Computed values

r2SCAN+rVV10 with HSE06 band edges predicts that Pna21 MgSiN2(010) on R-3m Sb2Te2Se(0001) has a barrier height for holes going from MgSiN2 to Sb2Te2Se of -1.67 eV and a barrier height for electrons going from Sb2Te2Se to MgSiN2 of 3.71 eV.

r2SCAN+rVV10 with HSE06 band edges gives tetragonal ZnGa2Se4(100)/tetragonal CuInSe2(103) a barrier height for holes going from ZnGa2Se4 to CuInSe2 of -0.916 eV and a barrier height for electrons going from CuInSe2 to ZnGa2Se4 of 0.771 eV.

r2SCAN+rVV10 with HSE06 band edges predicts that SiO2(110) (I-42d)/monoclinic BiO2(111) has a barrier height for holes going from SiO2 to BiO2 of -0.776 eV and a barrier height for electrons going from BiO2 to SiO2 of 4.74 eV.

r2SCAN+rVV10 with HSE06 band edges predicts that F-43m ZnSe(100) on P212121 BaSiO3(001) has a barrier height for holes going from ZnSe to BaSiO3 of 2.73 eV and a barrier height for electrons going from BaSiO3 to ZnSe of -1.39 eV.

r2SCAN+rVV10 with HSE06 band edges gives rhombohedral KNdTe2(0001)/hexagonal MoTe2(0001) (remark: 4f levels left out) a barrier height for holes going from KNdTe2 to MoTe2 of 1.20 eV and a barrier height for electrons going from MoTe2 to KNdTe2 of 1.58 eV.

r2SCAN+rVV10 with HSE06 band edges gives orthorhombic perovskite LaCrO3(110)/TiO2(101) (P42/mnm) a barrier height for holes going from LaCrO3 to TiO2 of 0.261 eV and a barrier height for electrons going from TiO2 to LaCrO3 of 1.29 eV.

r2SCAN+rVV10 with HSE06 band edges predicts that orthorhombic Ag2SO4(111)/tetragonal MgF2(100) has a barrier height for holes going from Ag2SO4 to MgF2 of 4.40 eV and a barrier height for electrons going from MgF2 to Ag2SO4 of -2.07 eV.

r2SCAN+rVV10 with HSE06 band edges gives P4/nmm BiOF(001) on Fm-3m MgS(100) a barrier height for holes going from BiOF to MgS of -2.23 eV and a barrier height for electrons going from MgS to BiOF of -1.86 eV.

r2SCAN+rVV10 with HSE06 band edges predicts that tetragonal NaMgAs(001)/HfO2(001) (Pbca) has a barrier height for holes going from NaMgAs to HfO2 of 4.77 eV and a barrier height for electrons going from HfO2 to NaMgAs of 0.516 eV.

r2SCAN+rVV10 with HSE06 band edges predicts that orthorhombic InBr(010)/cubic PbTiO3(100) has a barrier height for holes going from InBr to PbTiO3 of 1.89 eV and a barrier height for electrons going from PbTiO3 to InBr of 0.486 eV.

r2SCAN+rVV10 with HSE06 band edges predicts that cubic GaP(110)/cubic SrTiO3(110), coincidence cell 3 has a barrier height for holes going from GaP to SrTiO3 of 1.67 eV and a barrier height for electrons going from SrTiO3 to GaP of 0.551 eV.

r2SCAN+rVV10 with HSE06 band edges gives Fm-3m Cs2PbCl6(111) on I41/amd CaCrO4(100) a barrier height for holes going from Cs2PbCl6 to CaCrO4 of -0.0818 eV and a barrier height for electrons going from CaCrO4 to Cs2PbCl6 of -1.22 eV.

r2SCAN+rVV10 with HSE06 band edges predicts that Fm-3m Ar(111) on Ibam Ba2ZnAs2(110) has a barrier height for holes going from Ar to Ba2ZnAs2 of -8.67 eV and a barrier height for electrons going from Ba2ZnAs2 to Ar of 0.623 eV.

r2SCAN+rVV10 with HSE06 band edges gives β-TeO3(0001)/rhombohedral MgTiO3(0001) a barrier height for holes going from TeO3 to MgTiO3 of 0.767 eV and a barrier height for electrons going from MgTiO3 to TeO3 of -1.35 eV.

r2SCAN+rVV10 with HSE06 band edges predicts that hexagonal Si3N4(10-10)/rhombohedral BiFeO3(11-20) has a barrier height for holes going from Si3N4 to BiFeO3 of 0.614 eV and a barrier height for electrons going from BiFeO3 to Si3N4 of 3.02 eV.

r2SCAN+rVV10 with HSE06 band edges predicts that orthorhombic Y3TaO7(110)/zircon GdVO4(100) (remark: 4f levels left out) has a barrier height for holes going from Y3TaO7 to GdVO4 of 0.626 eV and a barrier height for electrons going from GdVO4 to Y3TaO7 of 1.23 eV.